Calculated properties

AgAu₂NbTe₄ (space group P4̄2m, tetragonal)
functional: r²SCAN+rVV10
shear modulus: 16 GPa
Young's modulus: 40 GPa

Cu₆GaO₈ (space group Immm, orthorhombic)
functional: r²SCAN+U+rVV10
shear modulus: 30 GPa
Young's modulus: 85 GPa